Calculations on rhombohedral Cu$_{2}$Cr$_{3}$AsS$_{8}$ [R$\bar{3}$m] with r2SCAN meta-GGA yield a states at the Fermi level per eV per atom of its element (Cu 3d) of 0.59, a states at the Fermi level per eV per atom of its element (Cr 3d) of 0.28, a states at the Fermi level per eV per atom of its element (As 4s) of 0.16, a states at the Fermi level per eV per atom of its element (As 4p) of 0.052 and a states at the Fermi level per eV per atom of its element (S 3p) of 0.39.
With r2SCAN meta-GGA, we obtain for SrPdH3 [Pm-3m] a states at the Fermi level per eV per atom of its element (Sr 4d) of 0.20, a states at the Fermi level per eV per atom of its element (Pd 4d) of 0.24 and a states at the Fermi level per eV per atom of its element (H 1s) of 0.053.